Computed values

Q: What does DFT (r2SCAN) give for KMgSbTe (space group P4/nmm, tetragonal)?
A: The average volume per atom is 33.8 A^3/atom.

Task: estimate the DFT (r2SCAN) result for YTiN2 (space group R-3m).
Answer: average volume per atom 11.7 A^3/atom

Task: estimate the hybrid DFT (HSE06) result for LuVIr2SbAs (space group P-4m2).
Answer: average volume per atom 18.9 A^3/atom

Q: What does r2SCAN+rVV10 give for La2SnS4 (space group I-42d, tetragonal)?
A: The average volume per atom is 23.8 A^3/atom.